DFT results

[r2SCAN] SnCSi (P-3m1): average volume per atom = 17.4 A^3/atom